DFT results

formula, system, functional, remark, result
near-interface Ge DB (three O back bonds) in nitrided GeO₂ on Ge(001), "5.1 Å into the amorphous GeO2 from interface 1, total charge 0, reaction: Ge• + H2 → Ge-H + H", LC-ωPBE, one path at one site in one model; a doubtful saddle; no saddle lies above both ends; not checked against measurements, energy of the transition state relative to the neutral dangling bond alone and H2 in the gas 0.94 eV
near-interface N dangling bond with two N-Si back bonds in a nitrided-SiO₂/Si(001) stack, "1.9 Å into the amorphous SiO2 from interface 2, total charge 0, reaction: N• + H2 → N-H + H", HSE06, "one path at one site in one model; the released atom ends up bonded, not free; not checked against measurements", energy of the transition state relative to the neutral dangling bond alone and H2 in the gas 0.60 eV; reaction energy from separated reactants to separated products -0.64 eV
Si₂Ge≡Ge• centre near the SiO₂/relaxed Si₀.₅Ge₀.₅(001) interface, "0.5 Å into the Si0.5Ge0.5 from interface 2, total charge 0, reaction: Ge• + H2 → Ge-H + H", HISS, "one path at one site in one model; the released atom ends up bonded, not free; the same calculation in HSE06 missed its lab check", energy of the transition state relative to the neutral dangling bond alone and H2 in the gas 1.18 eV; energy of the final state relative to the neutral dangling bond alone and H2 in the gas -0.07 eV; reaction energy from separated reactants to separated products 1.16 eV
twofold-coordinated N with a dangling bond (bonded to two Si) near Si₃N₄/Al₀.₂₅Ga₀.₇₅N interfaces on polar Al₀.₂₅Ga₀.₇₅N faces, "2.7 Å into the amorphous Si3N4 from interface 1, the metal face, (0001), of Al0.25Ga0.75N against Si3N4, total charge 0, reaction: N• + H2 → N-H + H", HSE06, "one path at one site in one model; the dangling bond's spin starts on another atom; the released atom ends up bonded, not free; more than one step, with one saddle converged; not checked against measurements", energy of the transition state relative to the neutral dangling bond alone and H2 in the gas 1.05 eV
Ga dangling bond back-bonded to three N atoms near the SiO₂/GaN(11̄00) interface, "0.7 Å into the GaN from interface 2, total charge 0, reaction: Ga• + H2 → Ga-H + H", r²SCAN, one path at one site in one model; a doubtful saddle; no saddle lies above both ends; not checked against measurements, energy of the transition state relative to the neutral dangling bond alone and H2 in the gas 1.30 eV
dangling bond of C3≡Si• type near the SiO₂/4H-SiC(11̄00) interface, "0.3 Å into the 4H-SiC from interface 2, total charge 0, reaction: Si• + H2 → Si-H + H", RPBE, one path at one site in one model; a doubtful saddle; no saddle lies above both ends; the same calculation in HSE06 missed its lab check, energy of the transition state relative to the neutral dangling bond alone and H2 in the gas 1.33 eV
Ga dangling bond back-bonded to three N atoms near the Si₃N₄/GaN(11̄00) interface, "0.7 Å into the GaN from interface 1, total charge 0, reaction: Ga• + H2 → Ga-H + H", LC-ωPBE, one path at one site in one model; a doubtful saddle; no saddle lies above both ends; not checked against measurements, energy of the transition state relative to the neutral dangling bond alone and H2 in the gas 1.54 eV
dangling bond of C3≡Si• type near the Al₂O₃/4H-SiC(0001) interface, "0.9 Å into the 4H-SiC from interface 1, the Si face, (0001), of 4H-SiC against Al2O3, total charge 0, reaction: Si• + H2 → Si-H + H", HISS, one path at one site in one model; a doubtful saddle; no saddle lies above both ends; the same calculation in HSE06 missed its lab check, energy of the transition state relative to the neutral dangling bond alone and H2 in the gas 1.13 eV